First-principles data

Formula  Functional  Reactant Zr-S distance to the leaving group [angstrom]  Total bond order to the leaving ligand (Wiberg-Mayer analysis)  Relaxed force constant of the cleaved bond, before cleavage [N/m]  Q_Bader(L), L = leaving ligand, reactant geometry [e]  Electronic bond dissociation energy without fragment relaxation [kJ/mol]
gas-phase reaction ZrCl3(StBu) → ZrCl3 + StBu  PBE0-D3(BJ)  2.387  1.18  208  -0.45  382
gas-phase reaction Zr(NMe2)3(SH) → Zr(NMe2)3 + SH  PBE0-D3(BJ)  2.513  0.84  151  -0.66  420